Computed values

DFT (PBE) predicts that Ag$_{5}$InSnSb (Pmm2) ((001) biaxial strain, ε = -3%) has a density of electronic states g(E) within roughly 0.2 eV on either side of the Fermi level of 0.311 states/eV per atom.
DFT (PBEsol) gives Hf$_{3}$TiO$_{8}$ (I$\bar{4}$2m) a hole conductivity effective mass (directional harmonic mean) of 1.537 m0.
DFT (PBEsol) gives Ca$_{5}$As$_{3}$H (P6$_{3}$/mcm) ((0001) biaxial strain, ε = -2%) a hole conductivity effective mass (directional harmonic mean) of 0.154 m0, a strain energy E$_{s}$ of 8.658 meV atom⁻¹ and an avg. in-plane stress (+ = tension) of -3.146 GPa.
DFT (PBEsol) gives SnGe (C2/m) ((001) biaxial strain, ε = +0.75%) (remark: without LO-TO splitting) an ω$_{max}$(Γ) of 161 cm^-1.